DFT results

## Ba2PI (space group R-3m, #166)
r2SCAN+rVV10 results
atomic volume: 39.9 Å3/atom

## TlLuTe2 (space group R-3m, #166)
DD-r2SCANH with spin-orbit coupling results
theoretical band gap: 1.05 eV

## Ba2SbBr (space group R-3m)
r2SCAN+rVV10 results
formation energy per atom: -1.79 eV per atom

## YInSe2 (space group R-3m, #166), share: 50
r2SCAN0 with 50% exact exchange results
band gap E_g calculated with the r2SCAN0 hybrid functional at 50% Fock exchange: 3.01 eV